crystal & system & method & remark & bond dissociation energy at 0 K [eV] \\
\hline
the gas-phase dissociation CuCl → Cu + Cl & - & ωB97M-V//ωB97X-D3(BJ) & not checked against measurements & 3.80 \\
Zn–Cl bond in gas-phase ZnCl & - & CCSD(T)//ωB97X-D3(BJ) & not checked against measurements & 2.11 \\
the gas-phase dissociation AlOBr → AlO + Br & - & PBE0-D3(BJ)//ωB97X-D3(BJ) & not checked against measurements & 3.64 \\
Zr–I bond in gas-phase ZrI & - & ωB97M-V//ωB97X-D3(BJ) & not checked against measurements; includes a large, rough spin-orbit shift; a ground state's spin is unsure; an atom's spin-orbit lowering may be too small & 3.12 \\
the gas-phase dissociation MnBr(CO)4 → Mn(CO)4 + Br & - & ωB97M-V//ωB97X-D3(BJ) & not checked against measurements; a ground state's spin is unsure & 3.45 \\
the gas-phase dissociation CoEt(CO)3 → CoEt(CO)2 + CO & - & PBE0-D3(BJ)//ωB97X-D3(BJ) & not checked against measurements & 1.13 \\
the gas-phase dissociation Al(C5Me5)Me2 → Al(C5Me5)Me + CH3 & - & r2SCAN-D4//ωB97X-D3(BJ) & not checked against measurements & 3.00 \\
gas-phase dissociation Ta(NtBu)(NH2) → Ta(NH2) + NtBu & - & PBE0-D3(BJ)//ωB97X-D3(BJ) & not checked against measurements & 5.80 \\
the gas-phase dissociation IrI(CO) → Ir(CO) + I & - & PBE0-D3(BJ)//ωB97X-D3(BJ) & not checked against measurements; a ground state's spin is unsure & 2.44 \\
gas-phase dissociation SnH3(NMe2) → SnH3 + NMe2 & - & CCSD(T)//ωB97X-D3(BJ) & not checked against measurements & 2.63 \\
gas-phase dissociation nBuSH → CH2CH2SH + C2H5 & parent molecule: 1-butanethiol & ωB97M-V//ωB97X-D3(BJ) & not checked against measurements & 3.69 \\
gas-phase dissociation AsCl2(NHMe) → AsCl2 + NHMe & - & B2GP-PLYP-D3(BJ)//ωB97X-D3(BJ) & not checked against measurements & 2.79 \\
Se–O bond in gas-phase SeO & - & r2SCAN-D4//ωB97X-D3(BJ) & not checked against measurements & 4.66 \\
V(NH₂)₂ → V(NH₂) + NH₂ (gas phase) & - & ωB97M-V//ωB97X-D3(BJ) & not checked against measurements & 3.73 \\
the gas-phase dissociation As(O)H → AsO + H & - & r2SCAN-D4//ωB97X-D3(BJ) & not checked against measurements & 2.43 \\
reaction TaH₂Cl₃(g) → TaHCl₃(g) + H(g) & - & PBE0-D3(BJ)//ωB97X-D3(BJ) & not checked against measurements & 2.50 \\
Co(CO)(NO)(PF₃) → Co(CO)(PF₃) + NO (gas phase) & - & ωB97M-V//ωB97X-D3(BJ) & not checked against measurements; the double hybrid and the other functionals disagree; spin-contaminated & 1.69 \\
Ti–H bond in gas-phase TiH & - & CCSD(T)//ωB97X-D3(BJ) & not checked against measurements; a ground state's spin is unsure & 2.11 \\
reaction RuCl(NH₂)(g) → Ru(NH₂)(g) + Cl(g) & - & r2SCAN-D4//ωB97X-D3(BJ) & not checked against measurements & 4.26 \\
the gas-phase dissociation Hthd → (CH3)2CC(OH)CHC(O)C(CH3)3 + CH3 & parent molecule: 2,2,6,6-tetramethyl-3,5-heptanedione (enol) & ωB97M-V//ωB97X-D3(BJ) & not checked against measurements & 3.16 \\
gas-phase dissociation MoCl3(OMe) → MoCl3 + OCH3 & - & PBE0-D3(BJ)//ωB97X-D3(BJ) & not checked against measurements & 3.16 \\
RuF₃(OH) → RuF₃ + OH (gas phase) & - & ωB97M-V//ωB97X-D3(BJ) & not checked against measurements; a ground state's spin is unsure & 2.52 \\
gas-phase dissociation ZnMeEt → ZnEt + CH3 & - & r2SCAN-D4//ωB97X-D3(BJ) & not checked against measurements & 2.86 \\
gas-phase dissociation GaMe(nBu) → GaMe + nBu & - & CCSD(T)//ωB97X-D3(BJ) & not checked against measurements & 1.23 \\
reaction SOCl(g) → SCl(g) + O(g) & - & ωB97M-V//ωB97X-D3(BJ) & not checked against measurements & 4.77 \\
gas-phase dissociation LaCl2(NEtMe) → LaCl(NEtMe) + Cl & - & PBE0-D3(BJ)//ωB97X-D3(BJ) & not checked against measurements & 5.36 \\
gas-phase dissociation VMe → V + CH3 & - & CCSD(T)//ωB97X-D3(BJ) & not checked against measurements; a ground state's spin is unsure & 2.14 \\
the gas-phase dissociation Mo(CO)5(CNMe) → Mo(CO)4(CNMe) + CO & CNMe: methyl isocyanide & ωB97M-V//ωB97X-D3(BJ) & not checked against measurements & 1.57 \\
the gas-phase dissociation SeHI → SeH + I & - & B2GP-PLYP-D3(BJ)//ωB97X-D3(BJ) & not checked against measurements & 1.67 \\
reaction ClNO₂(g) → ClNO(g) + O(g) & - & PBE0-D3(BJ)//ωB97X-D3(BJ) & not checked against measurements & 3.20 \\
gas-phase dissociation CH2=CMeCOOMe → CH3C(CH2)C(O)OCH2 + H & parent molecule: methyl methacrylate & r2SCAN-D4//ωB97X-D3(BJ) & not checked against measurements; a structure keeps a stray imaginary mode & 3.93 \\
gas-phase dissociation Ir(EtCp)2 → Ir(EtCp) + EtCp & - & PBE0-D3(BJ)//ωB97X-D3(BJ) & not checked against measurements & 4.58 \\